Computed values

- reaction of TaBr4Cl with HCl to form TaBr3Cl2 and HBr in the gas phase: PBE0-D3(BJ)//ωB97X-D3(BJ) (remark: the same calculation in ωB97M-V missed its lab check on transition metals' reaction enthalpies) ΔH_rxn at 298 K -1.8 kJ/mol
- gas-phase formation of BBr2Cl and TiBrCl3 from BBr3 and TiCl4 via ligand exchange: PW6B95-D3(BJ)//ωB97X-D3(BJ) (remark: not checked against measurements) ΔH_rxn at 298 K -12.4 kJ/mol
- gas-phase ligand exchange MoH2Cp2 + Al(N(CH3)2)3 → MoH(N(CH3)2)Cp2 + AlH(N(CH3)2)2: ωB97M-V//ωB97X-D3(BJ) (remark: not checked against measurements) ΔH_rxn at 298 K 120.2 kJ/mol, ΔG of reaction at 100 °C and 1 bar 114.3 kJ/mol, ΔG of reaction at 200 °C and 1 bar 112.4 kJ/mol, ΔG of reaction at 300 °C and 1 bar 110.5 kJ/mol, ΔG of reaction at 400 °C and 1 bar 108.4 kJ/mol
- gas-phase abstraction Ir(EtCp)(CO)2 + Cl → Ir(cyclo[C(CH2CH2)CHCHCHCH])(CO)2 + HCl: ωB97M-V//ωB97X-D3(BJ) (remark: this method missed its lab check on transition metals' reaction enthalpies) ΔH_rxn at 298 K -7.5 kJ/mol, ΔG of reaction at 100 °C and 1 bar -18.8 kJ/mol, ΔG of reaction at 200 °C and 1 bar -22.3 kJ/mol, ΔG of reaction at 300 °C and 1 bar -25.9 kJ/mol, ΔG of reaction at 400 °C and 1 bar -29.5 kJ/mol